First-principles data

palladium tin fluoride PdSnF6 in P-31c, 300 K by DFT (r2SCAN) → frequency below which heat is carried (50%) 47 cm-1, frequency below which heat is carried (90%) 122 cm-1